With RPA@r²SCAN, we obtain for cubic KSrP (No. 216) an E$_f$ of -0.80 eV per atom.
With r²SCAN-L, we obtain for trigonal LiZrSe$_2$ (No. 164) an E$_f$ of -1.47 eV per atom.
Calculations on orthorhombic TaPd$_2$ (No. 71) with HSE06 (remark: doubtful: it includes the strain energy of another functional's geometry) yield an E$_f$ of -0.58 eV per atom.
Calculations on orthorhombic gallium arsenate (No. 65) with LDA yield an E$_f$ of -1.82 eV per atom. As measured, GaAsO4 (P3121) has a formation enthalpy of -240.6 kcal/mol (298 K).